Computed values

[rev-vdW-DF2] the reaction MoCp(CO)* → Mo(CO)* + (Cp)* on Mo(111): d(Mo–C) at the transition state for the bond being cleaved = 3.34 Å, transition-state imaginary-mode wavenumber with immobile slab atoms, sign dropped = 86 cm^-1, Bader charge on the adsorbate in the transition state (net) = -1.53 e, zero-point vibrational energy correction to the forward reaction barrier = -0.10 eV